DFT results

Q: What does r²SCAN give for diffusion of the pair of substitutional Mn and a vacancy on Al sites along the Σ5 (310)[001] symmetric tilt grain boundary in L12 Al3Sc (remark: not checked against measurements)?
A: The segregation energy referenced to the identical defect in bulk Al3Sc (negative values favor segregation) is -2.21 eV.